First-principles data

r²SCAN run on BaZn2Al2Ga3 (space group Cm) finished: mean distance from Al to its 2 nearest neighbours = 2.575 Å, mean distance from Ga to its 2 nearest neighbours = 2.615 Å
r²SCAN run on BaIrAl2In2 (space group Pmc21) finished: mean distance from Al to its 2 nearest neighbours = 2.602 Å
r²SCAN run on V2Al2B (space group Amm2) finished: mean distance from Al to its 2 nearest neighbours = 2.414 Å
r²SCAN run on ordered LaAl0.25Ga0.75 (space group C2/m) finished: mean distance from Al to its 2 nearest neighbours = 2.736 Å, mean distance from Ga to its 2 nearest neighbours = 2.767 Å